Simulation summary

| crystal | system | theory | remark | result |
|---|---|---|---|---|
| a-Si2N2O with NH2, OH and NH surface densities of 1.7, 3.4 and 3.4 nm⁻² | reaction N-H* + Hf(NMe2)4 → N-Hf(NMe2)3* + HNMe2 (Hf(NMe2)4 = tetrakis(dimethylamido)hafnium) at a full inhibitor layer of (dimethylamino)trimethylsilane (bound by SiMe3(NMe2) + H* → SiC3H9* + C2H7N; 2.5 per nm²), 1.18 nm² cell, gas at 10 Pa | transition-state theory on r2SCAN+rVV10 | not checked against measurements; its edge-sharing tetrahedra may be unusually reactive; one patch of a glass that a learned potential made; the slab has a lower form; with estimated vibrations | log₁₀ of the net reaction rate per surface site (s⁻¹) at 150 °C, side reactions ignored -27.3; log₁₀ of the net reaction rate per surface site (s⁻¹) at 250 °C, side reactions ignored -23.9; log₁₀ of the net reaction rate per surface site (s⁻¹) at 350 °C, side reactions ignored -21.5 |
| bare (111) face of copper | bis(acetylacetonato)dicarbonylruthenium adsorbed on a full inhibitor layer of aniline (bound by aniline → C6H6N* + ½ H2; 5.4 per nm²), 1.48 nm² cell, gas at 10 Pa | transition-state theory on r2SCAN+rVV10 | not checked against measurements; with estimated vibrations | lg θ_eq for molecular adsorption at 250 °C, with no reactions considered -10.6 |
| bare (111) face of platinum | reaction Ru(acac)3 → C15H20O6Ru* + H* (by C-H scission; Ru(acac)3 = tris(acetylacetonato)ruthenium), 1.67 nm² cell, gas at 10 Pa | transition-state theory on rev-vdW-DF2//r2SCAN+rVV10 | this method missed its lab check on sticking probabilities | log10 of the rate constant of the reverse reaction in s⁻¹ at 250 °C -0.1 |
| non-crystalline Si3N4 with 4.3 surface NH2 and 4.3 surface NH per square nanometer | H2O adsorbed on a full inhibitor layer of octylphosphonic acid (bound by OctPO3H2 + NH2* → PC8H18O3* + NH3; 4.3 per nm²), 1.16 nm² cell | rev-vdW-DF2//r2SCAN+rVV10 | r2SCAN+rVV10 missed its lab check on layers' densities and losses; one patch of a glass that a learned potential made; the slab has a lower form | energy change on adsorption of the intact molecule (negative if bound) -0.07 eV |
| bare (0001) face of ruthenium | reaction C4H10N* + H2 → BuNH2 + H* at a full inhibitor layer of butylamine (bound by BuNH2 → C4H10N* + ½ H2; 2.5 per nm²), 1.57 nm² cell, gas at 10 Pa | transition-state theory on optB88-vdW//r2SCAN+rVV10 | r2SCAN+rVV10 missed its lab check on layers' densities and losses; a lower path may exist; the loss may only thin the layer | log₁₀ of the net reaction rate per surface site (s⁻¹) at 150 °C, side reactions ignored -0.5; log₁₀ of the net reaction rate per surface site (s⁻¹) at 250 °C, side reactions ignored 0.3; log₁₀ of the net reaction rate per surface site (s⁻¹) at 350 °C, side reactions ignored 0.9; log₁₀ of the net reaction rate per surface site (s⁻¹) at 450 °C, side reactions ignored 1.3 |
| bare TiN(100) slab | reaction Ru(cymene)(chd) → Ru(chd)* + cymene* (Ru(cymene)(chd) = (1,3-cyclohexadiene)(p-cymene)ruthenium) at a full inhibitor layer of butanethiol (bound by BuSH → C4H9S* + ½ H2; 5.6 per nm²), 1.78 nm² cell, gas at 10 Pa | transition-state theory on rev-vdW-DF2//r2SCAN+rVV10 | not checked against measurements; a structure isn't fully relaxed; a surface atom is drawn up, over an unknown barrier; from a constrained structure, not a true saddle; its electronic state is in doubt; the reference layer relaxed to a lower form; the top may be a constrained point on the way into the layer; with estimated vibrations | log10 of the forward rate constant from the adsorbed state (s⁻¹) at 250 °C -72.2 |
| bare (110) face of tungsten | reaction [C4H9S]* + SiH2(NEt2)2 → NEt2* + [C4H9S]SiH2(NEt2) (SiH2(NEt2)2 = bis(diethylamino)silane) at a full inhibitor layer of butanethiol (bound by BuSH → C4H9S* + ½ H2; 6.1 per nm²), less one molecule per cell,, 1.48 nm² cell, gas at 10 Pa | transition-state theory on r2SCAN+rVV10 | not checked against measurements; from a constrained structure, not a true saddle; the reference layer relaxed to a lower form; with estimated vibrations | log10 A (s⁻¹), reaction from the adsorbed state, 250 °C 11.5; log10 of the forward rate constant from the adsorbed state (s⁻¹) at 250 °C -30.4 |
| non-crystalline SiO2 with 4.1 surface OH groups per square nanometer | reaction [C8H17O3P]H* + Ru(EtCp)2 → [C8H17O3P]Ru(EtCp)* + EtCpH (Ru(EtCp)2 = bis(ethylcyclopentadienyl)ruthenium) at a full inhibitor layer of octylphosphonic acid (bound by OctPO3H2 + OH* → PC8H18O3* + H2O; 4.1 per nm²), less one molecule per cell,, 1.45 nm² cell, gas at 10 Pa | transition-state theory on ωB97M-V//r2SCAN+rVV10 | not checked against measurements; a higher saddle may lie on the way; from a constrained structure, not a true saddle; one patch of a glass that a learned potential made; the reference layer relaxed to a lower form; the slab has a lower form; with estimated vibrations | Arrhenius activation energy of the reaction from the adsorbed state at 250 °C 3.02 eV; log10 of the forward rate constant from the adsorbed state (s⁻¹) at 250 °C -18.1; log10 of the rate constant of the reverse reaction in s⁻¹ at 250 °C 6.4 |
| hydroxylated monoclinic HfO2(-111) slab with a terminal OH density of 2.3 nm⁻² and a bridging OH density of 2.3 nm⁻² | reaction MoF6 → MoF5* + F*, 1.31 nm² cell, gas at 10 Pa | transition-state theory on r2SCAN+rVV10 | this method missed its lab check on sticking probabilities; a higher saddle may lie on the way; an unconfirmed saddle; from a constrained structure, not a true saddle; includes a rearrangement of the surface; other bonds change too; the adsorbed and transition states count from slightly different forms of the surface; the adsorbed molecule has a nearly broken bond; the product can fall back, so it assumes a further step that takes 1 s | log₁₀ of the net reaction rate per surface site (s⁻¹) at 150 °C, side reactions ignored -2.9; log₁₀ of the net reaction rate per surface site (s⁻¹) at 250 °C, side reactions ignored -1.8; log₁₀ of the net reaction rate per surface site (s⁻¹) at 350 °C, side reactions ignored -1.2; log₁₀ of the net reaction rate per surface site (s⁻¹) at 450 °C, side reactions ignored -0.7 |
| amorphous Ta2O5 surface with 4.7 OH per nm², after Ru(cymene)(chd) adsorption via H transfer from O-H* to chd, giving O-Ru(cymene)(chd·H)* | reaction Ru(cymene)(chd·H)* + H2 → RuH(cymene)(chd·H)* + H* (with that H on an atom that held the fragment), 1.27 nm² cell | optB88-vdW//r2SCAN+rVV10 | not checked against measurements; a product has no bond to the surface, and might desorb; one patch of a glass that a learned potential made; other bonds change too; the slab has a lower form | ΔE, separated reactants → adsorbed products -0.28 eV |
| amorphous TiO2 surface with an OH density of 4.1 nm⁻² and chemisorbed O-MoO2(acac)* formed when MoO2(acac)2 reacts at O-H* and releases Hacac | reaction MoO2(acac)* + H2 → (MoO2(acac)·H2)* (with its H-H bond parted), 1.46 nm² cell | HSE06-D3(BJ)//r2SCAN+rVV10 | not checked against measurements; a structure isn't fully relaxed; one patch of a glass that a learned potential made; the precursor's own reaction is doubtful | ΔE, separated reactants → adsorbed products, annealed surface -0.57 eV |
| amorphous MoO3 with 4.1 OH/nm² (model of the native oxide on Mo) | bis(ethylcyclopentadienyl)ruthenium adsorbed on a full inhibitor layer of (dimethylamino)trimethylsilane (bound by SiMe3(NMe2) + H* → SiC3H9* + C2H7N; 2.7 per nm²), less one molecule per cell,, 1.46 nm² cell | r2SCAN+rVV10 | one patch of a glass that a learned potential made | shortest hydrogen–oxygen distance, from the molecule to the surface 2.26 Å; Ru height of the precursor above the pristine layer's top heavy atom -1.2 Å; net molecular charge in the adsorbed state (Bader partitioning) 0.27 e |
| bare Mo(110) | reaction CH3O3S* → CH3O2S* + O* at a full inhibitor layer of methanesulfonic acid (bound by MeSO3H → CH3SO3* + ½ H2; 5.9 per nm²), 1.54 nm² cell | RPBE//r2SCAN+rVV10 | r2SCAN+rVV10 missed its lab check on layers' densities and losses; the products may lie far above their lowest places | energy change of reaction, with the products still adsorbed 0.42 eV |
| bare CoSi2(111), ending in a Si-Co-Si trilayer | reaction aniline → C6H6N* + H* (by C-H scission), 1.10 nm² cell | rev-vdW-DF2//r2SCAN+rVV10 | r2SCAN+rVV10 missed its lab check on barriers | barrier height measured from the adsorbed state 0.91 eV; transition-state energy relative to the separated reactants -0.13 eV |
| native oxide of tungsten, modeled as amorphous WO3 with 4.1 OH per nm² | reaction C4H10O3P* + H2 → BuPO3H2 + H* at a full inhibitor layer of butylphosphonic acid (bound by BuPO3H2 + OH* → PC4H10O3* + H2O; 1.4 per nm²), 1.46 nm² cell | rev-vdW-DF2//r2SCAN+rVV10 | r2SCAN+rVV10 missed its lab check on layers' densities and losses; one patch of a glass that a learned potential made; other bonds change too | reaction energy to the fully separated products, referenced to the separated reactants 2.35 eV; desorption energy of the gaseous by-product 1.04 eV |
| Si(100)-2×1 fully covered by H–Si–Si–NH2 dimers with the same orientation along the row | HfCl4 adsorbed, 1.18 nm² cell | r2SCAN+rVV10 | - | change in the surface-normal dipole moment per cell on adsorption, positive if its positive end is on the vacuum side -0.93 e Å; vibrational zero-point term in the adsorption energy 0.11 eV; ΔS_ads (harmonic, 250 °C, 1 bar) -201 J/(mol K) |
| amorphous Al2O3 at 7.2 OH per nm² with surface O-MoO2Br* formed via O-H* + MoO2Br2 → O-MoO2Br* + HBr | reaction MoO2Br* + H2 → MoHO2* + HBr, 1.11 nm² cell | r2SCAN+rVV10 | one patch of a glass that a learned potential made; the slab has a lower form | partial charge of the reacting Mo atom at the transition state from Bader analysis 2.54 e; partial charge of the reacting Br atom at the transition state from Bader analysis -0.41 e |
| disordered RuO2 on Ru(0001) with an OH density of 3.8 nm⁻² (ruthenium native-oxide model) | reaction HfCl4 → HfCl3* + Cl* at a full inhibitor layer of pyridine (bound by pyridine → pyridine*; 1.9 per nm²), 1.57 nm² cell, gas at 10 Pa | transition-state theory on r2SCAN+rVV10 | not checked against measurements; an upper limit; one patch of a glass that a learned potential made; the reference layer relaxed to a lower form; with estimated vibrations | log₁₀ of the net reaction rate per surface site (s⁻¹) at 150 °C, side reactions ignored 4.2; log₁₀ of the net reaction rate per surface site (s⁻¹) at 250 °C, side reactions ignored 4.1; log₁₀ of the net reaction rate per surface site (s⁻¹) at 350 °C, side reactions ignored 4.1 |